- ScAl7N8 (space group Cm), Pt on Al's site, an ordered alloy, on the 2a site with 4 N neighbours at a mean 1.91 Å, with the pure elements as reservoirs: HSE06 (remark: a hybrid suits this metal reservoir poorly; not checked against measurements) defect formation energy of the -2 charge state for E_F at the valence band edge 13.04 eV, defect formation energy of the -3 charge state for E_F at the valence band edge 17.02 eV
- rhombohedral barium titanate, S substituting for O, best-case growth conditions for incorporation, μ_S = -0.4 eV and μ_O = -2.46 eV with the elemental standard states as zero: r²SCAN with HSE06 band edges (remark: not checked against measurements) defect formation energy of the +4 charge state for E_F at the valence band edge -3.24 eV, defect formation energy of the +3 charge state for E_F at the valence band edge -1.45 eV, defect formation energy of the +2 charge state for E_F at the valence band edge -0.60 eV, defect formation energy of the +1 charge state for E_F at the valence band edge 1.06 eV, defect formation energy of the 0 charge state for E_F at the valence band edge 2.20 eV, defect formation energy with E_F halfway between the VBM and CBM 2.20 eV
- YAG (Y3Al5O12) (space group Ia-3d), P on O's site, in the growth that favours it most, with chemical potentials relative to the elements of -0.05 eV for P and -4.25 eV for O: r²SCAN with HSE06 band edges (remark: an unsure finite-size correction; not checked against measurements) defect formation energy of the +7 charge state for E_F at the valence band edge -11.85 eV
- alpha-germanium selenide, Au substituting for Ge, best-case growth conditions for incorporation, μ_Au = 0 eV and μ_Ge = 0 eV with the elemental standard states as zero: r²SCAN+rVV10 with HSE06 band edges (remark: not checked against measurements) defect formation energy of the +3 charge state for E_F at the valence band edge 2.23 eV, defect formation energy of the 0 charge state for E_F at the valence band edge 1.47 eV, defect formation energy of the -1 charge state for E_F at the valence band edge 1.52 eV, defect formation energy of the -2 charge state for E_F at the valence band edge 2.73 eV, defect formation energy of the -3 charge state for E_F at the valence band edge 3.72 eV, defect formation energy with E_F halfway between the VBM and CBM 0.85 eV
- triclinic Ge4SeS3 (space group P-1, #2), W substituting for Ge, ordered alloy, 2i site, 3 S neighbors at 2.44 Å on average, most favorable growth conditions for the defect, Δμ_W = -1.54 eV, Δμ_Ge = 0 eV relative to the elements: r²SCAN+rVV10 with HSE06 band edges (remark: not checked against measurements) defect formation energy of the +4 charge state for E_F at the valence band edge 3.48 eV, defect formation energy of the +3 charge state for E_F at the valence band edge 3.27 eV, defect formation energy of the +1 charge state for E_F at the valence band edge 2.69 eV, defect formation energy of the 0 charge state for E_F at the valence band edge 3.35 eV, defect formation energy of the -1 charge state for E_F at the valence band edge 4.28 eV, defect formation energy of the -2 charge state for E_F at the valence band edge 5.46 eV
- monoclinic BiSbTe3 (space group P2/m, #10), Y substituting for Sb, atomically ordered alloy, growth limit most favourable to defect formation, yttrium and antimony chemical potentials of -4.07 and -0.18 eV, respectively, measured from the elements: r²SCAN+rVV10 with HSE06 band edges (remark: an unsure finite-size correction; not checked against measurements) defect formation energy of the 0 charge state for E_F at the valence band edge 0.23 eV, defect formation energy with E_F halfway between the VBM and CBM 0.23 eV
- monoclinic Al7GaN8 (space group Cm, #8), Ir substituting for Ga, atomically ordered alloy, growth limit most favourable to defect formation, iridium and gallium chemical potentials of -0.98 and -0.27 eV, respectively, measured from the elements: r²SCAN with HSE06 band edges (remark: an unsure finite-size correction; not checked against measurements) defect formation energy of the +3 charge state for E_F at the valence band edge 2.83 eV, defect formation energy of the -3 charge state for E_F at the valence band edge 19.17 eV, defect formation energy of the -4 charge state for E_F at the valence band edge 24.73 eV
- cubic Zn4SeS3 (space group P-43m, #215), Ru substituting for Zn, atomically ordered alloy, growth limit most favourable to defect formation, ruthenium and zinc chemical potentials of 0 and -0.91 eV, respectively, measured from the elements: r²SCAN with HSE06 band edges (remark: an unsure finite-size correction; not checked against measurements) defect formation energy of the +3 charge state for E_F at the valence band edge 1.18 eV
- t-zirconia, La substituting for Zr, best-case growth conditions for incorporation, μ_La = -8.09 eV and μ_Zr = -8.96 eV with the elemental standard states as zero: r²SCAN with HSE06 band edges (remark: not checked against measurements) defect formation energy of the +1 charge state for E_F at the valence band edge 1.02 eV
- zeta-niobium pentoxide, K substituting for Nb, best-case growth conditions for incorporation, μ_K = -3.55 eV and μ_Nb = -7.36 eV with the elemental standard states as zero: r²SCAN with HSE06 band edges (remark: not converged with the cell's size; not checked against measurements) defect formation energy of the -2 charge state for E_F at the valence band edge 10.20 eV, defect formation energy of the -3 charge state for E_F at the valence band edge 13.07 eV, defect formation energy of the -4 charge state for E_F at the valence band edge 14.40 eV, defect formation energy with E_F halfway between the VBM and CBM 6.14 eV
- galena (lead sulfide), interstitial Ar atom, at the chemical-potential limit giving the lowest formation energy, Δμ(Ar) = 0 eV (elemental reference): r²SCAN+rVV10 with HSE06 band edges (remark: a lower state may be missing; not checked against measurements) defect formation energy of the 0 charge state for E_F at the valence band edge 3.14 eV, defect formation energy with E_F halfway between the VBM and CBM 3.14 eV
- rhombohedral bismuth telluride, Mg substituting for Bi, best-case growth conditions for incorporation, μ_Mg = -1.96 eV and μ_Bi = -0.54 eV with the elemental standard states as zero: r²SCAN+rVV10 with HSE06 band edges (remark: not checked against measurements) defect formation energy of the +1 charge state for E_F at the valence band edge 1.25 eV, defect formation energy of the -1 charge state for E_F at the valence band edge 0.67 eV, defect formation energy with E_F halfway between the VBM and CBM 0.24 eV
- Aurivillius-phase SrBi2Ta2O9 (space group Cmc21), C on Bi's site, in the growth that favours it most, with chemical potentials relative to the elements of -0.5 eV for C and 0 eV for Bi: r²SCAN with HSE06 band edges (remark: not checked against measurements) defect formation energy of the +1 charge state for E_F at the valence band edge -0.45 eV, defect formation energy of the -1 charge state for E_F at the valence band edge 7.06 eV, defect formation energy with E_F halfway between the VBM and CBM 1.43 eV
- Al7BN8 (space group Cm), As on N's site, an ordered alloy, on the 2a site with 1 B + 3 Al neighbours at a mean 1.83 Å, in the growth that favours it most, with chemical potentials relative to the elements of 0 eV for As and -2.01 eV for N: r²SCAN with HSE06 band edges (remark: the host itself is unstable; the chemical potentials are unsure; not converged with the cell's size; an unsure finite-size correction; not checked against measurements) defect formation energy of the +5 charge state for E_F at the valence band edge -2.42 eV, defect formation energy of the +3 charge state for E_F at the valence band edge 0.01 eV
- Zn2SnO4 (space group P4122), interstitial P, in the growth that favours it most, with chemical potentials relative to the elements of -1.92 eV for P: r²SCAN with HSE06 band edges + a hydrogenic model with r²SCAN's band mass (remark: a lower state may be missing; not checked against measurements) defect formation energy of the 0 charge state for E_F at the valence band edge 6.02 eV
- cubic AlGa3P4 (space group P-43m, #215), Ag substituting for Al, chemically ordered alloy, elemental reservoirs (Δμ_i = 0 for all species): HSE06 (remark: not converged with the cell's size; not checked against measurements) defect formation energy of the +1 charge state for E_F at the valence band edge 3.94 eV